DFT results

The reaction C2H5* → C2H5(g) (desorption of a radical) at a surface In atom on otherwise clean InSb(110) (a neighbouring Sb bears nothing, 1.80 nm² cell) was studied in r2SCAN+rVV10 (remark: not checked against measurements), where its E_des equals 0.98 eV.

Within ωB97M-V/SMD//B3LYP-D4 with no outer waters, aqueous [Cu(C2H3O2)3(H2O)2]⁻ (square pyramidal, doublet, ligand bound by 3 carboxyl O; ligand, in any protonation state: acetate) is found to have a Cu IAO atomic charge of 1.39 e, a mean intrinsic atomic orbital charge per acetate ligand of -0.75 e, a mean IAO charge of the aqua ligands of -0.07 e, a partial charge on the most positive H atom from intrinsic atomic orbital analysis of 0.409 e and a Nα − Nβ on Cu of 0.75.

Within r²SCAN, an H atom (neighbours Ga at 1.67 Å (which has 4 O); nearest O at 2.43 and 2.56 Å) at an O vacancy holding one H (charge 0; as H on metal; the missing O was bonded to 1 In, 2 Ga and 1 Zn; nearest metals Ga at 1.9 Å, Zn at 2.1 Å, Ga at 2.5 Å, In at 2.7 Å and Ga at 3.3 Å) in amorphous In-Ga-Zn oxide (In:Ga:Zn = 2:3:1) (remark: not checked against measurements; a learned potential made the glass; it may ionize in a larger cell; this form is never the stable one in HSE06) is found to have an isotropic hyperfine constant A_iso of ¹H of 28.6 MHz, a ¹H hyperfine interaction along the principal axis of weakest coupling of 25.8 MHz, a middle eigenvalue of the ¹H hyperfine matrix (ordered by magnitude) of 26.4 MHz and a ¹H hyperfine interaction along the principal axis of strongest coupling of 33.7 MHz.

H interstitial in an amorphous In-Ti mixed oxide (In:Ti = 5:1 by moles of metal) was studied in DD-PBE0 (remark: a learned potential made the glass; not checked against measurements; leaves out levels buried in the valence band; some of its traps are shallow in r2SCAN, and may ionise in a larger cell), where its standard deviation over sites of the occupied Kohn-Sham defect level, charge -1, hydroxyl beside two trapped electrons equals 0.37 eV.

the second transition state in the aqueous cleavage of the W-N bond of WO2(OH)-NHWO2OH (a cluster model of the oxidised surface of a nitride of W) by HF2⁻ (3 further explicit waters, etchant at 1 mol/L, a path on which the metal first binds the new group; at this point: W-N breaks) was studied in ωB97M-V/SMD//B3LYP-D4, where its WBI(W–N_leaving) equals 0.04, its intrinsic atomic orbital (IAO) charge on the W center equals 2.12 e and its IAO charge on the leaving N equals -0.93 e.

H_i near the SiO₂/Si₀.₅Ge₀.₅(001) interface, Si₀.₅Ge₀.₅ strained to Si (0.4 Å into the amorphous SiO2 from interface 2, bonded to 1 Si at charge +1, bonded to 1 Si at charge -1, Fermi level at the VBM of Si0.5Ge0.5, against H2 molecules) was studied in HISS (remark: one site in one model; includes a wider rearrangement of the stack; its depth differs with its charge; not checked against measurements), where its defect formation energy E_f for q = +1 equals 0.93 eV.

a single oxygen vacancy with an added NH unit near the amorphous HfO₂/amorphous SiO₂ heterointerface (a-HfO₂ side of interface 1, d = 0.3 Å) was studied in HISS (remark: one site in one model; a metastable level in HSE06; the same calculation in HSE06 missed its lab check), where its +2/+1 trap level above the valence band edge of amorphous HfO₂ equals 1.63 eV and its +1/0 trap level above the valence band edge of amorphous HfO₂ equals 1.50 eV.

Within HISS, interstitial H in the near-interface region of the Al₂O₃/In-terminated InP(001) system (0.3 Å into the InP from interface 2, the lower cation-terminated (001) face of InP against Al2O3, bonded to 1 O at charge +1, bonded to 1 O at charge -1) (remark: one site in one model; one charge is only metastable; includes a wider rearrangement of the stack; the H stays a proton, with its electrons on the stack's own atoms; not converged with the cell's size; the same calculation in HSE06 missed its lab check) is found to have a trap energy ET − EV for the 0/-1 transition, with respect to the InP valence band of 1.93 eV.

Within r2SCAN+rVV10, the AbC AbC → AbC BcA sliding path of parallel bilayer MgI₂ (stacking order: bottom → top, anions: uppercase) (remark: not checked against measurements) is found to have an interlayer binding energy in AbC AbC stacking of 11.01 meV Å⁻², a sliding barrier out of AbC AbC stacking of 14.23 meV per unit cell, a sliding barrier per area out of AbC AbC stacking of 0.953 meV Å⁻², a sliding activation energy out of AbC BcA stacking of 12.42 meV per unit cell and a maximum restoring shear stress for interlayer sliding away from AbC AbC stacking of 197 MPa.

One impact of a neutral 75 eV Ar atom on (2×1)-reconstructed silicon (100) surface with one fluorine atom bonded to each dimer atom (perpendicular impact 0.1 Å from the topmost atom (F), trajectory 0.11 Å from F at +1.5 Å relative to the top and 0.60 Å from Si at the top, substrate T = 0 K) was studied in r2SCAN molecular dynamics (remark: the slab is thin for this impact; one trajectory, not a mean), where its kinetic energy of the atoms remaining in or on the target in the last MD frame (614 fs) equals 10.74 eV, its ΔPE at the last time step (614 fs) equals 27.53 eV and its E_diss (damping into the surrounding solid, end of the 614 fs run) equals 35.90 eV.

cation-codoped polar orthorhombic HfO₂ containing Sc (6.25% of cation sites) and W (3.12% of cation sites) (stress-free, one Hf₂₉Sc₂WO₆₄ SQS, homogeneous ferroelectric reversal along the tetragonal-mediated path) was studied in r²SCAN (remark: the same calculation in r2SCAN+rVV10 missed its lab check; real films switch at far lower fields), where its homogeneous-switching coercive field from the path's steepest slope, forward equals 17.2 MV/cm and its backward intrinsic coercive field (maximum-slope estimate from the switching path) equals 16.3 MV/cm.

Within PBE0-D3(BJ)/SMD//B3LYP-D4, the solution-phase oxidation by HO₂⁻ of the Si–Ge linkage in SiH₂(GeH₃)–GeH₃ (a cluster mimicking SiGe, with water as solvent) (stepwise oxidative pathway, 1 M etchant, 4 added explicit waters) (remark: this method missed its lab check; the change with temperature is unreliable; ωB97M-V's barriers for Ge and SiGe are far above those from measured etch rates) is found to have a log₁₀(k_TST/s⁻¹) per bond (80 °C, [etchant] = 1 M) of 5.1.

Within rev-vdW-DF2, the transition state for diffusion of C into the Al-terminated γ-TiAl(110) surface (indices of the four-atom cell, 1.5 C atoms/nm², between its most stable site up to 2.15 Å deep and that 2.15 to 5 Å deep) (remark: a whole plane shifted sideways, so it may depend on the slab's size) is found to have a lower frequency of the two C modes orthogonal to the reaction coordinate in a rigid host of 376 cm-1 and a ν⊥(C) (higher of two modes perpendicular to the path, fixed host) of 806 cm-1.

Vanadium incorporated on the tin sublattice in rutile SnO₂ (P4₂/mnm) (defect charge of +1) was studied in PBEsol (partly with r2SCAN force constants) + T-matrix (remark: not checked against measurements; the defect's scattering is probably a little low; a charged defect's resonance can depend on the cell's size; the change in the bonds probably reaches beyond the atoms calculated), where its lowest resonance frequency in phonon scattering from the phase shifts, including broad resonances equals 1.8 THz.

Within r2SCAN+rVV10, a C atom (in C2H7NSSb; bonded to 3 H and N; one of 2 alike) of the adsorbed product of the step O-Sb(NMe2)2* + H2S → O-Sb(NMe2)(SH)* + HNMe2 (earlier: Sb(NMe2)3 binds at O-H and loses NMe2 as HNMe2) on α-cristobalite SiO₂ (101) with silanol number αOH = 4.9 nm⁻² (single silanols) (areal coverage of 0.61 per square nanometer) (remark: the product may have lower forms) is found to have a shortest C–H bond length of 1.09 Å, a longest C–H bond of 1.10 Å, a d(C–N) of 1.47 Å and a perpendicular height above the outermost heavy atom of the adsorbate-free substrate of 2.3 Å.

Within r²SCAN, ZB AlN containing 25% beryllium and 25% titanium (cation basis) (0 GPa, Al₂₄Be₁₂Ti₁₂N₄₈ quasirandom supercell, single configuration) (remark: not checked against measurements) is found to have an a-axis lattice constant of 4.346 Å.

Within r²SCAN, rhombohedral GeTe (R3m) (polar rhombohedral structure, in uniaxial strain normal to (0001), lateral lattice held) is found to have a strain energy at 1.2% tensile strain of 0.4 meV atom⁻¹, a strain energy at 3% tensile strain of 2.2 meV atom⁻¹, a strain energy at 6% tensile strain of 7.6 meV atom⁻¹, a strain energy at 9% tensile strain of 14.9 meV atom⁻¹, a strain energy at 12% tensile strain of 23.4 meV atom⁻¹ and a strain energy at 13.5% tensile strain of 27.8 meV atom⁻¹.

Within r2SCAN on r2SCAN+rVV10 geometries, a surface O atom (bonded to 2 Al, and to Ti of the adsorbate; level with the adsorbate-free surface's top heavy atom; one of 2 alike) beside the adsorbed product of the step O-H* + O-TiCl3* → (O)2TiCl2* + HCl (earlier: TiCl4 binds at O-H and loses Cl as HCl) on (0001)-oriented α-Al₂O₃ with its surface hydroxylated to 15.3 bridging OH per nm² (areal coverage of 0.73 per square nanometer) (remark: the product may have lower forms) is found to have an O Bader charge (ground state) of -1.33 e, an O Bader charge (core-hole state, incl. hole charge) of -0.82 e and a spread of the O 1s initial-state shifts across like atoms (highest minus lowest) of 0.35 eV.

antipolar o-Hf₀.₅Zr₀.₅O₂ (Pbca) with 1.56% anion-site C doping compensated by V_O on 1.56% of O sites (0 GPa, Hf₁₆Zr₁₆CO₆₂ quasirandom supercell, single configuration) was studied in r2SCAN+rVV10 (remark: not checked against measurements), where its smallest pseudocubic lattice constant equals 5.019 Å, its intermediate pseudocubic lattice constant equals 5.088 Å and its longest pseudocubic lattice parameter equals 5.242 Å.

An added F atom (bonded to 1 Al at 1.73 Å; 1.4 Å into the amorphous Al2O3 from the interface) at an O vacancy with added F (charge +1; 1.4 Å into the amorphous Al2O3 from the interface) in a stack of a-Al₂O₃/bixbyite In₂O₃(001) was studied in r2SCAN ΔSCF on HSE06 geometries (remark: atoms' shifts narrowly missed their lab check; one small model of the interface), where its core-level F 1s binding energy (from the valence band maximum of bixbyite In2O3, calibrated to one measured line) equals 683.47 eV.

vacancy-compensated Gd-doped Pca2₁ HfO₂, Gd on 6.25% of cation sites and vacancies on 1.56% of O sites (in-plane cell vectors of the polar phase's (111) plane scaled by -3% biaxial strain, own orientation of lowest energy, one special quasi-random Hf₃₀Gd₂O₆₃ cell) was studied in LDA (remark: not checked against measurements), where its energy referenced to the polar Pca21 film equals -2.8 meV per formula unit.

Within optB88-vdW//rev-vdW-DF2, CH₃CH₂CH₃ adsorbed on Al-terminated D023-ZrAl₃(110) (remark: the same calculation in rev-vdW-DF2 missed its lab check) is found to have an adsorption energy, with more negative values meaning stronger binding of -0.36 eV and a formation energy ΔEf with respect to gaseous CH₄ and H₂ of 0.98 eV.

Within rev-vdW-DF2 on r2SCAN+rVV10 geometries, the reaction Si-O + H2 → Si-H + H-O of one molecule with one Si-O bond in amorphous La2Si2O7 (at one 1.63 Å bond picked as typical, with the attacked Si bonded to 4 O, and the leaving O to 1 Si and 2 La at angles of 103° and 134° to the bond) (remark: the same calculation in r2SCAN+rVV10 missed its lab check on reaction energies; a learned potential made the glass; other bonds change too; the search is unsure in glasses with a metal) is found to have an energy of reaction from the separated gas molecule and glass, negative when energetically favored of 2.10 eV.

Within r²SCAN, an O atom (bonded to 3 Ga; 3.14 Å from the defect) at an O vacancy holding one H (charge -1; as H on metal; the missing O was bonded to 2 Ga and 1 Zn; nearest metals Zn at 1.8 Å, Ga at 1.9 Å, Ga at 2.1 Å, Zn at 2.7 Å and Ga at 3.4 Å) in amorphous gallium-zinc oxide (1:2 Ga:Zn) (remark: not checked against measurements; a learned potential made the glass; metals trap two of the electrons, and in HSE06 such forms are almost never as stable as charge +1; without the cell's charged background, about 0.2 eV higher per unit of positive charge; with the core hole its sign may differ) is found to have an initial-state O 1s core-level binding energy shift relative to the O average in the defect-free film of 0.06 eV and a defect-induced initial-state shift in the O 1s binding energy of the same atom of -0.10 eV.

An O atom (bonded to 4 Zn; 2.85 Å from the defect) at an O vacancy (charge 0; the missing O was bonded to 3 Zn; nearest metals Zn at 1.6 Å, Zn at 1.7 Å, Zn at 2.1 Å, Zn at 3.0 Å and Zn at 3.0 Å) in amorphous indium gallium zinc oxide with an atomic ratio of In:Ga:Zn = 1:1:4 was studied in LAK on r2SCAN geometries (remark: such values missed their lab check; a learned potential made the glass), where its C_Q(¹⁷O) equals 1.99 MHz.

a bilayer of WSiGeN4 (N-Si-N-W-N-Ge-N from the bottom) on WSi2N4 in AbBcBbA AcCbCcA stacking (registry given bottom first, anions in caps, strained to a shared lattice constant a) was studied in rev-vdW-DF2 (remark: not checked against measurements), where its energy relative to AbBcBbA BaAcAaB stacking equals 79.74 meV per unit cell, its interlayer spacing d (between the facing atomic planes) equals 3.477 Å and its electrostatic potential jump from the vacuum below to the vacuum above equals -545.1 mV.

Within r²SCAN, a Zn atom (with a share of the trapped electrons; neighbours O at 1.93, 2.08 and 2.13 Å; nearest metal Zn at 2.46 Å; 1.64 Å from the defect) at an O vacancy with one H 2.7 Å away (charge -1; as H on metal; the missing O was bonded to 1 In and 3 Zn; the metals nearest to the vacant site are Zn at 1.6 Å, Zn at 1.8 Å, In at 2.0 Å, Zn at 2.2 Å and Zn at 3.1 Å) in amorphous indium gallium zinc oxide with an atomic ratio of In:Ga:Zn = 5:1:6 (remark: a learned potential made the glass; it may ionize in a larger cell; metals trap two of the electrons, and in HSE06 such forms are almost never as stable as charge +1) is found to have a change in s-orbital occupation in the atomic sphere relative to the same atom in the defect-free structure of 0.10.

O on As's site next to interstitial H in zinc-blende GaAs (F-43m) (net spin 0 μB at charge +2 and 1 μB at charge +1) was studied in HSE06 (remark: one charge is never the lowest (negative U); such values missed their lab check), where its lattice relaxation energy in charge state +2, starting from the relaxed structure of charge state +1 equals 0.56 eV and its lattice relaxation energy in charge state +1, starting from the relaxed structure of charge state +2 equals 0.53 eV.

An ordered alloy with Se on 1 of 16 Ge sites in Ge (Fd-3m) (neutral Ge15Se cell of symmetry F-43m, in tension along [111], other stresses relaxed) was studied in GGA-PBEsol, where its true tensile stress σ at ε = 15% equals 9.80 GPa, its true tensile stress σ at ε = 17.5% equals 9.89 GPa, its true tensile stress σ at ε = 20% equals 9.87 GPa and its true tensile stress σ at ε = 22.5% equals 9.18 GPa.

dissociation of adsorbed SiHCl₃ into SiHCl₂* and Cl* on the Co/Si-terminated (100) surface of CoSi at a Cl precoverage of 8.5 nm⁻² (A = 1.17 nm²) was studied in optB88-vdW//rev-vdW-DF2 (remark: the same calculation in rev-vdW-DF2 missed its lab check on clean surfaces' barriers; the saddle has no imaginary mode on a rigid slab; the layer rearranges into a higher form than its reference, and a lower one may exist; any barrier to entering the layer is left out), where its apparent activation energy relative to the gas-phase reactant equals 2.66 eV.

Within ωB97M-V/SMD//B3LYP-D4, the oxidation of the Si-C bond of the cluster SiF₃-CH₂SiH₃, modelling SiC or SiCO, by aqueous CH₃COOOH (microsolvated by 3 additional H2O, etchant at 1 M, multistep oxidative route, not the lowest identified) (remark: this method missed its lab check; probably too high, as this functional overestimates saddles with a long O-O bond) is found to have an activation free energy at 25 °C (largest rise from the reactants or any earlier minimum) of 131.0 kJ mol⁻¹.

cubic CoAl (Pm3̄m) (tensile loading in the [211] direction, uniaxial stress state) was studied in RPBE, where its true tensile stress σ at ε = 1% equals 2.58 GPa, its true tensile stress σ at ε = 2.5% equals 5.97 GPa, its true tensile stress σ at ε = 5% equals 10.6 GPa, its true tensile stress σ at ε = 7.5% equals 14.2 GPa, its true tensile stress σ at ε = 10% equals 17.1 GPa and its true tensile stress σ at ε = 12.5% equals 19.1 GPa.